Simulation summary

| formula | space group | theory | mean plasma energy ħω_p [eV] |
|---|---|---|---|
| orthorhombic ZrNiGeSi₂ | Cmmm, No. 65 | PBE, from the Fermi surface | 2.79 |